First-principles data

A Ga atom (neighbours O at 1.82, 1.83 and 1.88 Å; nearest metal Zn at 2.63 Å; 2.72 Å from the defect) with the most spin in its sphere at an O vacancy holding one H (charge 0; as H on metal; the missing O was bonded to 1 Ga and 2 Zn; nearest metals Zn at 1.5 Å, Zn at 2.1 Å, Ga at 2.7 Å, Ga at 3.0 Å and Ga at 3.4 Å) in a-Ga-Zn-O (cation ratio Ga:Zn = 1:1) was studied in HSE06 on r2SCAN geometries (remark: a learned potential made the glass; this form is never the stable one in HSE06), where its s-projected atomic spin population (PAW sphere) equals 0.093 electrons, its p spin population ρ<sub>p</sub> inside the atom's PAW sphere equals 0.111 electrons and its d-orbital spin population in the atom's PAW sphere equals 0.015 electrons.

polar orthorhombic (Pca21) ZrO2 with Te on 3.12% of the cation sites (stress-free, one quasi-random Zr31TeO64 cell, uniform polarization reversal through the tetragonal structure) was studied in r²SCAN (remark: the same calculation in r2SCAN+rVV10 missed its lab check; real films switch at far lower fields), where its homogeneous-switching coercive field from the path's steepest slope, forward equals 13.6 MV/cm and its intrinsic switching field from the maximum slope of the energy path, backward equals 12.7 MV/cm.

Within HSE06 ΔSCF on r2SCAN+rVV10 geometries, a C atom (in C6H16HfN2; bonded to 2 H, N and C; one of 2 alike) of the adsorbed product of the step N-H* + N-Hf(NEtMe)3* → (N)2Hf(NEtMe)2* + HNEtMe (earlier: Hf(NEtMe)4 binds at N-H and loses NEtMe as HNEtMe) on β-Si<sub>3</sub>N<sub>4</sub> (0001) with surface densities of 6.0 nm⁻² for NH<sub>2</sub> and 6.0 nm⁻² for NH (coverage 0.67 per nm²) (remark: not checked against measurements; the product may have lower forms) is found to have a C 1s CLS relative to C bonded to 2 H, one N and one C in an isolated Hf(NEtMe)4 molecule of -1.44 eV.

The reaction MoO2Cl2 → MoO2Cl* + Cl* at a full inhibitor layer of butylphosphonic acid (bound by BuPO3H2 → PC4H10O3* + ½ H2; 5.4 per nm²) on bare Cu(111) (1.48 nm² cell, gas at 10 Pa) was studied in transition-state theory on optB88-vdW//r2SCAN+rVV10 (remark: not checked against measurements; from a constrained structure, not a true saddle; includes a rearrangement of the surface; the inhibitors move aside, over an unknown barrier; the product can fall back, so it assumes a further step that takes 1 s; the top may be a constrained point on the way into the layer; with estimated vibrations), where its log10(r<sub>net</sub> / s⁻¹) per site at 250 °C, competing reactions neglected equals -21.2, its log10(r<sub>net</sub> / s⁻¹) per site at 400 °C, competing reactions neglected equals -19.4 and its log10(r<sub>net</sub> / s⁻¹) per site at 550 °C, competing reactions neglected equals -18.1.

the isolated neutral Ca–Pd diatomic system (lowest electronic state found, spin-unrestricted) was studied in scalar-relativistic r2SCAN, where its S² expectation value at an internuclear distance of 0.25 Å equals 0.00, its S² expectation value at an internuclear distance of 0.3 Å equals 0.00, its S² expectation value at an internuclear distance of 0.35 Å equals 2.01, its S² expectation value at an internuclear distance of 0.4 Å equals 1.01, its S² expectation value at an internuclear distance of 0.45 Å equals 1.00 and its S² expectation value at an internuclear distance of 0.5 Å equals 2.01.

Bis(ethylcyclopentadienyl)ruthenium adsorbed on a full inhibitor layer of 1,3-diisopropylimidazol-2-ylidene (bound by IiPr + H* → C9H17N2*; 0.7 per nm²) on OH-terminated amorphous SiO<sub>2</sub> (4.1 OH nm⁻²) (1.45 nm² cell, gas at 10 Pa) was studied in transition-state theory on ωB97M-V//r2SCAN+rVV10 (remark: not checked against measurements; one patch of a glass that a learned potential made; the slab has a lower form; with estimated vibrations), where its log10 of the equilibrium fractional coverage by the intact molecule at 250 °C, ignoring reactions equals -5.7.

gaseous TiF(OH)3 (name: fluorotrihydroxotitanium) was studied in ωB97M-V without VV10//ωB97X-D3(BJ) (remark: not checked against measurements), where its mean static electronic polarisability equals 7.18 Å^3.

A Si atom (bonded to 3 O at 1.65 to 1.74 Å and 1 Ti at 2.61 Å; bonded to the added Ti; 1.3 Å into the amorphous SiO2 from the interface) at Ti on Hf's site (charge -4; spin moment 2 μB; at the interface) in a stack of amorphous HfO2 on amorphous SiO2 was studied in PBEsol ΔSCF on HSE06 geometries (remark: atoms' shifts narrowly missed their lab check; one small model of the interface; includes a wider rearrangement of the stack; atoms move off their sites; the frozen core made Si's shifts 12% too large in test molecules), where its Si 2p initial-state shift referenced to the same atom without the defect equals -1.88 eV and its screening part of the defect-induced Si 2p core-level shift (same atom, with vs. without the defect) equals -0.39 eV.

Within PBE0-D3(BJ), gaseous SbMe2(NEtMe) is found to have a molecular dipole of 0.69 D, a highest occupied molecular orbital (HOMO) energy of -5.93 eV, a theoretical energy difference between the LUMO and the HOMO of 5.65 eV, a zero-point energy (ZPE) of 478.7 kJ mol⁻¹, a standard entropy S° at 298 K of 447 J/(mol K) and a harmonic wavenumber of the most intense infrared absorption of 2971 cm⁻¹.

CaGe<sub>2</sub>Pt (Immm) (r2SCAN structure, axes a < b < c) was studied in r²SCAN, where its ρ₀λ product along a (constant mean free path approximation) equals 14.6 ×10⁻¹⁶ Ω m², its ρλ along the b axis at constant λ equals 39.7 ×10⁻¹⁶ Ω m², its ρ₀λ product along c (constant mean free path approximation) equals 26.2 ×10⁻¹⁶ Ω m² and its ratio λ/⟨σ⟩ of mean free path to direction-averaged conductivity (constant λ) equals 22.8 ×10⁻¹⁶ Ω m².

An In atom (bonded to 6 O; 3.93 Å from the defect) at an O vacancy holding one H (charge +1; as H on metal; the missing O was bonded to 3 In and 1 Zn; nearest metals Zn at 1.9 Å, In at 2.0 Å, In at 2.4 Å, In at 2.4 Å and Ga at 3.5 Å) in InGaZnO<sub>4</sub> in the amorphous phase was studied in LAK on r2SCAN geometries (remark: such values missed their lab check, which had only other elements; a learned potential made the glass), where its ¹¹⁵In nuclear quadrupole coupling constant (C_Q) equals -376 MHz.

Within rev-vdW-DF2, MoCl4 adsorbed on Mo(110) precovered with 14.3 Zn per nm² (1.12 nm² cell) is found to have a shortest Mo–Zn bond length between adsorbate and surface of 2.54 Å, a shortest Cl–Zn bond length between adsorbate and surface of 2.44 Å and a Mo–Cl bond distance in the adsorbate of 2.44 Å.